Calculated properties

According to GGA-PBEsol, the Zr$_8$Cu (001) surface in I4/mmm (t$_{film}$ = 6.3 Å) has a surface formation energy of 1.62 J/m2. At the r2SCAN meta-GGA level, the Ir$_5$Rh$_4$ (001) surface in I4/mmm (t$_{film}$ = 7.6 Å) shows a surface formation energy of 3.02 J/m2. At the r2SCAN+D3(BJ) level, the YZr$_2$N$_3$ (001) surface in I4/mmm (t$_{film}$ = 7.0 Å) shows a surface formation energy of 2.08 J/m2. According to rVV10, the (10-10) surface of Ca3IrAl3Si2 in P-62m (5.9 Å film) has a surface formation energy of 1.21 J/m2. According to CHGNet 0.3.0 (machine-learned potential), the Mg$_2$TiAu$_3$ (101) surface in P4/mmm (t$_{film}$ = 9.1 Å) has a surface formation energy of 0.55 J/m2. According to OFR2, the (001) surface of CaBi2O4 in C2/m (18.3 Å film) (remark: doubtful: it includes the strain energy of another functional's geometry) has a surface formation energy of 0.28 J/m2. At the GGA-PBEsol level, the Ti$_6$AuGa$_5$ (001) surface in Immm (t$_{film}$ = 11.8 Å) shows a surface formation energy of 1.70 J/m2. At the HSE06 hybrid DFT level, the In$_3$Sn (100) surface in I4/mmm (t$_{film}$ = 7.0 Å) (remark: doubtful: it includes the strain energy of another functional's geometry) shows a surface formation energy of 0.38 J/m2. At the HSE06 hybrid DFT level, the Hf$_2$TiC$_2$ (100) surface in C2/m (t$_{film}$ = 9.5 Å) (remark: doubtful: it includes the strain energy of another functional's geometry) shows a surface formation energy of 2.86 J/m2. At the HSE06 hybrid DFT level, the AuCuGa$_2$O$_4$ (11-20) surface in P-6m2 (t$_{film}$ = 4.5 Å) shows a surface formation energy of 1.01 J/m2. At the GGA-PBEsol level, the CdHg$_2$SeTe$_2$ (100) surface in Imm2 (t$_{film}$ = 9.0 Å) shows a surface formation energy of 0.21 J/m2. At the optB88-vdW level, the (100) surface of BaInP in Pnma (7.6 Å film) (remark: doubtful: it includes the strain energy of another functional's geometry) shows a surface formation energy of 0.86 J/m2. According to SOGGA, the Ni$_3$Te$_2$Se$_4$ (110) surface in C2/m (t$_{film}$ = 10.8 Å) (remark: doubtful: it includes the strain energy of another functional's geometry) has a surface formation energy of 0.91 J/m2. At the MACE-MPA-0 (machine-learned potential) level, the (100) surface of LaCuCoP2 in I-4m2 (5.9 Å film) shows a surface formation energy of 1.18 J/m2. At the optB86b-vdW level, the SrNiSi$_2$ (11-20) surface in R3m (t$_{film}$ = 9.7 Å) (remark: doubtful: it includes the strain energy of another functional's geometry) shows a surface formation energy of 1.05 J/m2. At the DFT-LDA level, the Ni$_6$In$_2$SnSb (11-20) surface in P-6m2 (t$_{film}$ = 8.3 Å) (remark: doubtful: it includes the strain energy of another functional's geometry) shows a surface formation energy of 1.40 J/m2. At the EAM (force field) level, the TaPd$_2$Cu (100) surface in I4/mmm (t$_{film}$ = 5.8 Å) shows a surface formation energy of 1.66 J/m2. According to PET-OMAD-S (machine-learned potential), the Sc$_3$Ir$_2$In$_3$ (10-10) surface in P-62m (t$_{film}$ = 6.4 Å) has a surface formation energy of 1.68 J/m2. According to HISS, the β-PtO$_2$ (100) surface in Pnnm (t$_{film}$ = 6.7 Å) (remark: doubtful: it includes the strain energy of another functional's geometry) has a surface formation energy of 2.56 J/m2. According to HSE06 hybrid DFT, the SrO$_2$ (100) surface in Immm (t$_{film}$ = 10.5 Å) has a surface formation energy of 0.82 J/m2. At the GGA-PBEsol level, the MoRuGe$_4$ (010) surface in P2$_1$/m (t$_{film}$ = 3.5 Å) shows a surface formation energy of 1.53 J/m2. At the r2SCAN meta-GGA level, the ZnGeN$_2$ (11-20) surface in R3m (t$_{film}$ = 9.6 Å) shows a surface formation energy of 1.31 J/m2. According to GGA-PBEsol, the (101) surface of Ta5Nb2 in I4/mmm (9.7 Å film) has a surface formation energy of 2.81 J/m2. According to HSE06 hybrid DFT, the MnFe$_2$PtNi$_2$ (110) surface in P4mm (t$_{film}$ = 5.6 Å) (remark: not the ground state; doubtful: it includes the strain energy of another functional's geometry) has a surface formation energy of 1.80 J/m2.